| Crystal | System | Method | Remark | ΔBE(In 3d) relative to the In mean in the defect-free film [eV] |
|---|---|---|---|---|
| indium gallium oxide (amorphous, 3 In per 1 Ga) | In atom (with a share of the trapped electrons; neighbours O at 2.09, 2.15 and 2.32 Å; nearest metal In at 2.85 Å; 3.81 Å from the defect) at interstitial H (charge -1; as a hydroxyl; nearest metals In at 2.5 Å, In at 2.5 Å, In at 2.6 Å, In at 2.8 Å and In at 3.2 Å) | HSE06 ΔSCF on r2SCAN geometries | not checked against measurements; a learned potential made the glass; metals trap two of the electrons, and in HSE06 such forms are almost never as stable as charge +1; includes a lasting rearrangement of the glass; without the cell's charged background, about 0.2 eV higher per unit of positive charge | -0.15 |